Compound & Symmetry & Case & Method & Remark & Result \\
\hline
CaAl$_3$ & Fm-3m & - & DFT (PBEsol) & - & computed band gap 0.00 eV \\
stannite CuMn$_2$InSe$_4$ & - & under biaxial strain of -1.5% in the (001) plane & DFT (PBEsol) & - & volume 23.2 Å³/atom \\
K$_2$GeBr$_4$ & C2/m & under biaxial strain of +0.5% in the (001) plane & DFT (PBEsol) & without LO-TO splitting & highest zone-center phonon 153 cm-1 \\
InGaAlSb3 & C2221 & - & r2SCAN+D4 & doubtful: it includes the strain energy of another functional's geometry & formation energy -0.22 eV/atom \\